Ba4SnI4 in C2/m
functional: r2SCAN + SOC
VB spin splitting: 0.00 meV
spin-splitting parameter α of the valence band: 0.00 eV Å
CB spin splitting: 0.00 meV
coefficient α of the linear-in-k spin splitting in the conduction band: 0.00 eV Å

KNpO3 in Pnma, #62
functional: r2SCAN+U
heat of formation: -2.9 eV/atom

LiBBr4 in P-42c, #112
functional: r2SCAN+rVV10
density-of-states mass of conduction electrons: 1.3 m0
conduction-band effective DOS at 300 K: 3.9e+19 cm⁻³
energy of the next conduction band above the lowest one: 0.43 eV
hole effective mass: 2.4 m0
mh* (DOS): 2.1 m0
effective DOS Nv (T = 300 K): 7.5e+19 cm⁻³

KCuAm2Se4 in Cmcm, #63
functional: r2SCAN+rVV10
EFG Vzz (K): 0.43 ×10²¹ V/m²
K quadrupolar asymmetry parameter ηQ: 0.28
magnitude of CQ(K): 0.624 MHz
highest NQR transition frequency for K: 0.316 MHz
EFG Vzz (Cu): 1.62 ×10²¹ V/m²
Cu quadrupolar asymmetry parameter ηQ: 0.89

Ca2Ga in P-62m, #189
functional: DFT-r2SCAN
average Bader volume of Ca: 17.7 Å3
average Bader volume of Ga: 54.0 Å3

RbLiZrS3 in Cmcm, #63
functional: r2SCAN + SOC
VB spin splitting: 0.00 meV
spin-splitting parameter α of the valence band: 0.00 eV Å
CB spin splitting: 0.00 meV
coefficient α of the linear-in-k spin splitting in the conduction band: 0.00 eV Å

ScNbRuRh in F-43m, #216
functional: DFT-r2SCAN
real permittivity ε′ at 633 nm: 3.1
imaginary dielectric function ε2(633 nm): 19

BiNi2Te3 in P-3m1, #164
functional: r2SCAN+rVV10
R at λ = 450 nm: 57 %
R at λ = 550 nm: 62 %
R at λ = 633 nm: 64 %
R at λ = 650 nm: 63 %

YMnS3 in Pnma, #62
functional: DFT-r2SCAN
highest spin moment in any atom-centred sphere: 3.62 Bohr magnetons
total energy of the lowest non-AM ordering minus that of the lowest AM ordering: -77 meV per magnetic atom

Mg8RhSn2 in Immm
functional: DFT-r2SCAN
color coordinate L*: 85
color coordinate a*: -2
CIELAB yellow-blue coordinate b*: 0.00
C* value in CIELAB color space: 3

Zr2MoZn in P4/mmm, #123
functional: DFT-r2SCAN
g(EF): 0.91 per eV per atom

Ca4AuSn3 in P4/mmm, #123, tin-119 Mössbauer spectra
functional: DFT-r2SCAN
average Mössbauer isomer shift (IS) referenced to CaSnO3 or SnO2: 2.22 mm/s